Computed values

## In2B2P3As (space group P-4m2)
HSE results
V/N: 18.3 A^3/atom

## NaLi3B2F10 (space group C2/m), -0.5% biaxial strain in the (001) plane
WC results
V/N: 10.9 A^3/atom

## Sn<sub>2</sub>HfTe<sub>6</sub> (space group R-3), at 2 GPa
HSE06+D3(BJ) results
V/N: 28.4 A^3/atom

## In2AlP2As (space group I-4m2), at 3 GPa
r²SCAN results
V/N: 23.7 A^3/atom